Computed values

| crystal | symmetry | case | method | result |
|---|---|---|---|---|
| CsInNpCl6 | P312 | - | r²SCAN+U | size of the In NMR quadrupolar coupling CQ 37.0 MHz; highest nuclear quadrupole resonance frequency of indium 6.17 MHz; electric field gradient (EFG) Vzz at chlorine nuclei 4.63 ×10²¹ V/m²; ηQ(Cl) 0.66; size of the Cl NMR quadrupolar coupling CQ 9.14 MHz; highest nuclear quadrupole resonance frequency of chlorine 4.89 MHz |
| NaCdAlCl6 | P312 | - | r²SCAN+rVV10 shifted to the HSE06 gap | photon energy at which the direct absorption coefficient reaches 1 μm⁻¹ 5.81 eV; theoretical energy difference ΔE (absorption onset minus band gap) 0.16 eV; photon energy at which the direct absorption coefficient reaches 10 μm⁻¹ 6.39 eV; α_dir(589 nm) 0.00 per μm; ideal solar cell efficiency for a 0.5 μm thick absorber with direct absorption only 0.0 % |
| Sc2VInN | P4/mmm | - | r2SCAN | 5p orbital population per In atom (occupied states) 2.8; band center ε_5p − EF of occupied In states -2.11 eV; 2p orbital population per N atom (occupied states) 4.3; band center ε_2p − EF of occupied N states -4.49 eV |
| Y5NiIr4 | P4/mmm | 193Ir Mössbauer spectrum | r2SCAN | mean isomer shift δ with respect to metallic iridium 1.38 mm/s |
| Na6TlCl8 | Fm-3m | - | r²SCAN+rVV10 | minimum sodium–chlorine bond distance d_min 2.80 Å; minimum thallium–chlorine bond distance d_min 2.82 Å |
| NbW3(PO4)6 | P1 | - | r²SCAN+U | me* at 11° from c 2.5 m0; electron mass in a direction 16° away from the perpendicular to the b–c plane 3.3 m0; electron effective mass along a direction 21° from [11−1] 7.2 m0 |
| LiPdGaF6 | P-31c | - | r²SCAN shifted to the HSE06 gap | RI at 589 nm (polarization ⊥ c) 1.58; refractive index along the c axis at 589 nm 1.59 |
| AgMnPdO4 | Imma | - | r²SCAN+U | total magnetic moment per atom 0.0 μB/atom |
| Ta2Rh4Zn3 | C2/m | - | r2SCAN | electric field gradient (EFG) Vzz at tantalum nuclei 14.1 ×10²¹ V/m²; ηQ(Ta) 0.16; size of the Ta NMR quadrupolar coupling CQ 1077 MHz; highest nuclear quadrupole resonance frequency of tantalum 230 MHz |
| Ba2MgGe2O7 | P-421m | - | r2SCAN | K0 81 GPa |
| Rb2BiScTe4 | P2/m | - | HSE06 | theoretical energy band gap 2.1 eV |
| LaYSc2 | Cmmm | - | r2SCAN | ε1 at 633 nm -7.4; imaginary part of the dielectric function at 633 nm 19 |